Calculated properties

| Compound | Space group | System | Theory | Mean atomic volume [Å³ per atom] |
|---|---|---|---|---|
| filled skutterudite As12BaIr4 | - | - | r2SCAN+rVV10 | 19 |
| BaGeN2 | Cmce | - | r2SCAN+rVV10 | 16 |
| SbSrZr | P4/nmm, #129 | - | r2SCAN+rVV10 | 29 |
| Ni3Sb3Ti2 | Imm2, #44 | - | DFT-r2SCAN | 19 |
| Nb2PSe2 | P63/mmc | - | DFT-r2SCAN | 20 |
| Hf7N8 | R-3m, #166 | NM calculation | r2SCAN+rVV10 | 12 |
| Rh2RuS4 | C2/m, #12 | - | r2SCAN+rVV10 | 16 |
| BPt6Sc2 | Fm-3m, #225 | - | DFT-r2SCAN | 15 |